Calculated properties

Calculations on the (10-13) surface of VSi2 (P6222) (outer planes as cut: V2/Si/Si2/V at depths of 0.0/0.3/0.6/0.9 Å) with RPBE//rev-vdW-DF2 (remark: not checked against measurements) yield a work function of 3.64 eV. Experiment gives VSi2 (P6222) a work function of 3.2 eV (298 K).